With r2SCAN, we obtain for boron arsenide (F-43m, No. 216) (in compression along [100], other stresses relaxed) a d(B–As) of the most stretched bond at compressive strain ε$_c$ = 0% of 2.072 Å, a d(B–As) of the most stretched bond at compressive strain ε$_c$ = 0.8% of 2.069 Å, a d(B–As) of the most stretched bond at compressive strain ε$_c$ = 2% of 2.064 Å, a d(B–As) of the most stretched bond at compressive strain ε$_c$ = 4% of 2.057 Å, a d(B–As) of the most stretched bond at compressive strain ε$_c$ = 6% of 2.051 Å and a d(B–As) of the most stretched bond at compressive strain ε$_c$ = 8% of 2.047 Å.